Simulation summary

When Al at the (20-21)[1-210] symmetric tilt grain boundary in hcp Ru (1.39 solute atoms per nm²) is calculated with RPBE (remark: the same calculation in r2SCAN missed its lab check), the minimum segregation energy over all sites, relative to the most stable bulk Ru site (negative if bound) is -0.57 eV.